First-principles data

formula	system	functional	remark	infrared intensity (per cell, field normal to the surface) [km/mol]
SiO2(101) (α-cristobalite, 4.9 single silanols/nm²)	band of the O-H stretch of weakly hydrogen-bonded OH bonded to Si (the lower in wavenumber of 2 such; one mode per cell) at the reacting site before the step O-H* + Hf(NEtMe)4 → O-Hf(NEtMe)3* + HNEtMe, 1.6 nm² cell	DFT-PBEsol	not checked against measurements	15